DFT results

compound & space group & system & method & result & experimental value \\
\hline
Cd3SSe2 & Cc & - & r²SCAN & lattice parameter a 7.405 Å; unit-cell parameter b 12.83 Å; c lattice constant 7.402 Å; crystallographic density D$_x$ 5.281 g cm⁻³; average nearest-neighbor distance ⟨d$_{NN}$⟩ 2.584 Å; cell angle beta (conventional cell) 109.4 degrees & - \\
TaNb$_3$Mo$_4$ intermetallic & Pmmm & [010] axis strained uniaxially by -0.8% & r²SCAN & lattice parameter a 3.222 Å; unit-cell parameter b 4.514 Å; c lattice constant 9.143 Å; crystallographic density D$_x$ 10.53 g cm⁻³; average nearest-neighbor distance ⟨d$_{NN}$⟩ 2.773 Å; shortest bond length from Mo to its first coordination sphere 2.773 Å & - \\
Mg$_2$STe & P3m1 & - & HSE06 & lattice parameter a 4.288 Å; c lattice constant 13.98 Å; crystallographic density D$_x$ 3.107 g cm⁻³; average nearest-neighbor distance ⟨d$_{NN}$⟩ 2.559 Å; shortest bond length from Mg to its first coordination sphere 2.431 Å; distance from magnesium to the furthest atom in its first coordination sphere 2.801 Å & - \\
half-Heusler titanium nickel stannide & F$\bar{4}$3m & - & PBEsol & lattice parameter a 5.870 Å; crystallographic density D$_x$ 7.399 g cm⁻³; average nearest-neighbor distance ⟨d$_{NN}$⟩ 2.542 Å & a = 5.94 Å (half-Heusler), density 7.14 g/cm³ (AgAsMg type, powder, X-ray density) \\
cadmium mercury zinc selenide CdHgZn$_3$Se$_5$ & Imm2 & - & r²SCAN & lattice parameter a 4.121 Å; unit-cell parameter b 4.121 Å; c lattice constant 29.61 Å; crystallographic density D$_x$ 5.969 g cm⁻³; average nearest-neighbor distance ⟨d$_{NN}$⟩ 2.503 Å & - \\
manganese platinum nitride Mn$_3$PtN & P$\bar{4}$m2 & - & PBEsol & lattice parameter a 3.848 Å; c lattice constant 3.808 Å; crystallographic density D$_x$ 11.01 g cm⁻³; average nearest-neighbor distance ⟨d$_{NN}$⟩ 2.059 Å & - \\
MgZn4SeTe4 & Imm2 & +1.2% uniaxial strain along [001] & r²SCAN & lattice parameter a 4.289 Å; unit-cell parameter b 4.292 Å; c lattice constant 30.87 Å; crystallographic density D$_x$ 5.115 g cm⁻³; average nearest-neighbor distance ⟨d$_{NN}$⟩ 2.620 Å; shortest bond length from Zn to its first coordination sphere 2.521 Å & - \\
wurtzite cadmium(II) selenide & P6$_3$mc & [11$\bar{2}$0] axis strained uniaxially by -0.75% & r²SCAN & lattice parameter a 4.344 Å; c lattice constant 7.090 Å; crystallographic density D$_x$ 5.517 g cm⁻³; average nearest-neighbor distance ⟨d$_{NN}$⟩ 2.652 Å; shortest bond length from Se to its first coordination sphere 2.652 Å; distance from selenium to the furthest atom in its first coordination sphere 2.659 Å & unstrained CdSe (P63mc): a = 6.05 Å, density 5.74 g/cm³ (300 K) \\
cubic trilithium antimonide & - & - & r²SCAN & lattice parameter a 6.532 Å; crystallographic density D$_x$ 3.398 g cm⁻³; average nearest-neighbor distance ⟨d$_{NN}$⟩ 2.828 Å; average bond length from Sb to its 8 closest atoms 2.828 Å & a = 6.572 Å (β, BiF3 type, low-temperature phase, below 923 K), density 3.29 g/cm³ (β) \\
Zn$_2$Si$_2$PAs$_3$ & C2 & under biaxial strain of +3% in the (001) plane & r²SCAN & lattice parameter a 12.48 Å; unit-cell parameter b 5.724 Å; c lattice constant 5.448 Å; crystallographic density D$_x$ 4.250 g cm⁻³; average nearest-neighbor distance ⟨d$_{NN}$⟩ 2.359 Å; shortest bond length from P to its first coordination sphere 2.308 Å & - \\
Cd6SSe4Te & P3m1 & - & r²SCAN & lattice parameter a 4.360 Å; c lattice constant 21.33 Å; crystallographic density D$_x$ 5.438 g cm⁻³; average nearest-neighbor distance ⟨d$_{NN}$⟩ 2.646 Å & - \\
ZrRhBi & F-43m & - & r²SCAN & lattice parameter a 6.407 Å; crystallographic density D$_x$ 10.18 g cm⁻³; average nearest-neighbor distance ⟨d$_{NN}$⟩ 2.774 Å; average bond length from Bi to its 4 closest atoms 2.774 Å & - \\
SeO2 & P212121 & - & r²SCAN+rVV10 & lattice parameter a 4.284 Å; unit-cell parameter b 4.992 Å; c lattice constant 8.026 Å; crystallographic density D$_x$ 4.294 g cm⁻³; average nearest-neighbor distance ⟨d$_{NN}$⟩ 1.679 Å; average bond length from Se to its 3 closest atoms 1.759 Å & SeO2 (selenolite, P42/mbc): density 4.16 g/cm³ (calculated from X-ray cell) \\
SnSi7C8 & F-43m & - & r²SCAN & lattice parameter a 8.891 Å; crystallographic density D$_x$ 3.887 g cm⁻³; average nearest-neighbor distance ⟨d$_{NN}$⟩ 1.900 Å & - \\
MgHg$_5$Se$_4$Te$_2$ & P3m1 & under biaxial strain of -2% in the (0001) plane & r²SCAN & lattice parameter a 4.353 Å; c lattice constant 22.17 Å; crystallographic density D$_x$ 7.294 g cm⁻³; average nearest-neighbor distance ⟨d$_{NN}$⟩ 2.674 Å; shortest bond length from Te to its first coordination sphere 2.782 Å; distance from tellurium to the furthest atom in its first coordination sphere 2.827 Å & - \\
A15 Nb$_3$Rh & - & under biaxial strain of +2% in the (111) plane & r²SCAN & lattice parameter a 5.181 Å; crystallographic density D$_x$ 9.125 g cm⁻³; average nearest-neighbor distance ⟨d$_{NN}$⟩ 2.658 Å; shortest bond length from Rh to its first coordination sphere 2.860 Å; distance from rhodium to the furthest atom in its first coordination sphere 2.932 Å; lattice strain perpendicular to the (111) planes -2.131 % & unstrained Nb3Rh (W3O type (cP8), Pm-3n): a = 5.132 Å (polycrystal, X-ray diffraction) \\